Computed values

With r2SCAN, we obtain for a Ga atom (bonded to 4 O; 3.65 Å from the defect) at interstitial H (charge +1; as a hydroxyl; nearest metals Ga at 2.3 Å, Zn at 2.3 Å, Ga at 2.7 Å, Ga at 3.0 Å and Ga at 3.6 Å) in non-crystalline Ga-Zn oxide of metal composition Ga:Zn = 5:1 (remark: not checked against measurements; a learned potential made the glass; without the cell's charged background, about 0.2 eV higher per unit of positive charge; with the core hole its sign may differ) an initial-state gallium 1s core-electron binding energy minus its mean value in the film without defects of 0.24 eV and an initial-state Ga 1s core-level shift (CLS) from the same atom's binding energy in the pristine structure of -0.01 eV.
With r2SCAN, we obtain for a Ga atom (bonded to 4 O; 3.74 Å from the defect) at an O vacancy holding one H (charge +1; as H on metal; the missing O was bonded to 2 Ga and 2 Zn; nearest metals Zn at 1.8 Å, Ga at 1.9 Å, Ga at 2.4 Å, Zn at 2.4 Å and Ga at 3.5 Å) in a-In–Ga–Zn–O with cation ratio In:Ga:Zn = 1:3:6 (remark: not checked against measurements; a learned potential made the glass; without the cell's charged background, about 0.2 eV higher per unit of positive charge; with the core hole its sign may differ) an initial-state gallium 1s core-electron binding energy minus its mean value in the film without defects of 0.39 eV and an initial-state Ga 1s core-level shift (CLS) from the same atom's binding energy in the pristine structure of 0.04 eV.
Calculations on a Ga atom (bonded to 4 O; 3.75 Å from the defect) at an O vacancy (charge +2; the missing O was bonded to 3 In; nearest metals In at 2.2 Å, In at 2.5 Å, In at 3.1 Å, Ga at 3.5 Å and In at 3.5 Å) in a-In–Ga–Zn–O with cation ratio In:Ga:Zn = 3:1:1 with r2SCAN (remark: not checked against measurements; a learned potential made the glass; without the cell's charged background, about 0.2 eV higher per unit of positive charge; with the core hole its sign may differ) yield an initial-state gallium 1s core-electron binding energy minus its mean value in the film without defects of 0.34 eV and an initial-state Ga 1s core-level shift (CLS) from the same atom's binding energy in the pristine structure of 0.39 eV.
Calculations on a Ga atom (neighbours O at 1.82, 1.84 and 1.89 Å; H at 1.58 Å; nearest metal Ga at 2.98 Å; 1.58 Å from the defect) at an O vacancy holding two H (charge +2; as one H on metal and a hydroxyl; the missing O was bonded to 2 In and 1 Ga; nearest metals Ga at 1.8 Å, In at 2.3 Å, In at 2.9 Å, In at 3.7 Å and Ga at 3.7 Å) in non-crystalline In-Ga oxide of metal composition In:Ga = 1:1 with r2SCAN (remark: not checked against measurements; a learned potential made the glass; without the cell's charged background, about 0.2 eV higher per unit of positive charge; with the core hole its sign may differ) yield an initial-state gallium 1s core-electron binding energy minus its mean value in the film without defects of 0.26 eV and an initial-state Ga 1s core-level shift (CLS) from the same atom's binding energy in the pristine structure of 0.34 eV.
Calculations on a Ga atom (bonded to 4 O; 3.23 Å from the defect) at an O vacancy (charge +2; the missing O was bonded to 1 In, 1 Ga and 1 Zn; nearest metals In at 2.3 Å, Zn at 2.7 Å, Zn at 2.7 Å, Ga at 3.2 Å and Ga at 3.4 Å) in a-In–Ga–Zn–O with cation ratio In:Ga:Zn = 4:2:3 with r2SCAN (remark: not checked against measurements; a learned potential made the glass; includes a lasting rearrangement of the glass; without the cell's charged background, about 0.2 eV higher per unit of positive charge; with the core hole its sign may differ) yield an initial-state gallium 1s core-electron binding energy minus its mean value in the film without defects of 0.08 eV and an initial-state Ga 1s core-level shift (CLS) from the same atom's binding energy in the pristine structure of -0.04 eV.
Calculations on a Ga atom (bonded to 4 O; 3.59 Å from the defect) at interstitial H (charge -1; as H on metal; nearest metals In at 1.7 Å, In at 2.3 Å, Ga at 3.0 Å, In at 3.1 Å and Ga at 3.1 Å) in non-crystalline In-Ga oxide of metal composition In:Ga = 1:2 with r2SCAN (remark: not checked against measurements; a learned potential made the glass; usually not the lowest form at this charge; without the cell's charged background, about 0.2 eV higher per unit of positive charge; with the core hole its sign may differ) yield an initial-state gallium 1s core-electron binding energy minus its mean value in the film without defects of -0.04 eV and an initial-state Ga 1s core-level shift (CLS) from the same atom's binding energy in the pristine structure of -0.04 eV.
With r2SCAN, we obtain for a Ga atom (bonded to 4 O; 3.43 Å from the defect) at interstitial H (charge -1; as a hydroxyl; nearest metals Zn at 2.4 Å, Zn at 2.4 Å, Ga at 2.5 Å, Zn at 2.9 Å and Zn at 3.1 Å) in non-crystalline Ga-Zn oxide of metal composition Ga:Zn = 1:2 (remark: not checked against measurements; a learned potential made the glass; metals trap two of the electrons, and in HSE06 such forms are almost never as stable as charge +1; includes a lasting rearrangement of the glass; without the cell's charged background, about 0.2 eV higher per unit of positive charge; with the core hole its sign may differ) an initial-state gallium 1s core-electron binding energy minus its mean value in the film without defects of -0.09 eV and an initial-state Ga 1s core-level shift (CLS) from the same atom's binding energy in the pristine structure of 0.00 eV.
With r2SCAN, we obtain for a Ga atom (bonded to 4 O; to 5 O without the defect; 3.68 Å from the defect) at an O vacancy (charge +2; the missing O was bonded to 1 In and 2 Ga; nearest metals Ga at 2.1 Å, Ga at 2.3 Å, In at 2.4 Å, Ga at 3.1 Å and Ga at 3.2 Å) in non-crystalline In-Ga oxide of metal composition In:Ga = 1:5 (remark: not checked against measurements; a learned potential made the glass; includes a lasting rearrangement of the glass; without the cell's charged background, about 0.2 eV higher per unit of positive charge; with the core hole its sign may differ) an initial-state gallium 1s core-electron binding energy minus its mean value in the film without defects of 0.37 eV and an initial-state Ga 1s core-level shift (CLS) from the same atom's binding energy in the pristine structure of 0.21 eV.